First-principles data

With LAK + Landauer transport, we obtain for S at the Σ3 (112)[1-10] symmetric tilt grain boundary in fcc Ir (substituting for Ir, 1.38 solute atoms per nm²) (remark: the same calculation in r2SCAN missed its lab check on pure metals' clean boundaries; may not be converged) a change in specific resistance relative to the clean grain boundary of 0.044 fΩ m², an AR of 0.647 fΩ m², an average electron reflection coefficient of 55.9 % and a conductance per area from the Landauer formula of 0.8646 ×10¹⁵ S/m². With LAK + Landauer transport, we obtain for H in fcc Rh (at the Σ3 (112)[1-10] STGB) (interstitial, 2.83 solute atoms/nm²) (remark: the same calculation in r2SCAN missed its lab check on pure metals' clean boundaries; may not be converged) a change in specific resistance relative to the clean grain boundary of 0 fΩ m², an AR of 0.347 fΩ m², an average electron reflection coefficient of 44.7 % and a conductance per area from the Landauer formula of 1.287 ×10¹⁵ S/m². Calculations on Al solute at a symmetric Σ11 (332)/[1-10] tilt boundary in BCC Mo (sitting substitutionally on Mo positions, solute excess counted as 1.07 solute atoms per nm²) with r2SCAN + Landauer transport (remark: this method missed its lab check on pure metals' clean boundaries; may not be converged) yield a change in specific resistance relative to the clean grain boundary of -0.038 fΩ m², an AR of 0.876 fΩ m², an average electron reflection coefficient of 51.3 % and a conductance per area from the Landauer formula of 0.5860 ×10¹⁵ S/m². With LAK + Landauer transport, we obtain for Ag at the fcc Cu Σ13(320)[001] STGB (sitting substitutionally on Cu positions, solute excess counted as 4.34 solute atoms per nm²) (remark: the same calculation in r2SCAN missed its lab check on pure metals' clean boundaries; may not be converged) a change in specific resistance relative to the clean grain boundary of 0.062 fΩ m², an AR of 0.182 fΩ m², an average electron reflection coefficient of 17.5 % and a conductance per area from the Landauer formula of 0.9589 ×10¹⁵ S/m². With PBEsol + Landauer transport, we obtain for the O interstitial at the asymmetric Σ75 (3 -4 0)/(2 -11 10) GB (θ = 52.2°) in CsCl-structured NiAl (MLIP stability rank 100/141 (rank 1 most stable), solute coverage 0.81 atoms/nm²) (remark: the same calculation in r2SCAN missed its lab check on pure metals' clean boundaries; may depend on the cell's size; may not be converged) a change in specific resistance relative to the clean grain boundary of 0.069 fΩ m², an AR of 0.757 fΩ m², a mean electron reflectivity seen from the (3 -4 0) grain of 43.7 %, a mean electron reflectivity seen from the (2 -11 10) grain of 44.1 % and a conductance per area from the Landauer formula of 0.5798 ×10¹⁵ S/m². Calculations on Cu substituting for Al at the asymmetric 31° grain boundary (-5 -3 4)/(-3 2 1) in θ-CuAl2 (lowest-energy of the configurations sampled, 3.63 antisite atoms nm⁻²) with r2SCAN + Landauer transport (remark: this method missed its lab check on pure metals' clean boundaries; includes any change in the boundary's own structure) yield a change in specific resistance relative to the clean grain boundary of 0.124 fΩ m². Calculations on the C interstitial solute at the 86° (8 -9 1 5)/(4 -3 -1 -15) asymmetric GB in hcp-Ru (MLIP stability rank 44/84 (rank 1 most stable), solute coverage 0.97 atoms/nm²) with r2SCAN + Landauer transport (remark: this method missed its lab check on pure metals' clean boundaries) yield a change in specific resistance relative to the clean grain boundary of 0.027 fΩ m², an AR of 0.841 fΩ m², a mean electron reflectivity seen from the (8 -9 1 5) grain of 55.1 %, a mean electron reflectivity seen from the (4 -3 -1 -15) grain of 60.9 % and a conductance per area from the Landauer formula of 0.6893 ×10¹⁵ S/m². With PBEsol + Landauer transport, we obtain for Al occupying Ru sites at an asymmetric grain boundary in CsCl-type RuAl (Σ = 27, misorientation 35.4°, boundary planes (1 -4 1) and (-11 -4 5)) (lowest-energy of the configurations sampled, 3.53 antisite atoms nm⁻²) (remark: the same calculation in r2SCAN missed its lab check on pure metals' clean boundaries; includes any change in the boundary's own structure) a change in specific resistance relative to the clean grain boundary of 0.118 fΩ m².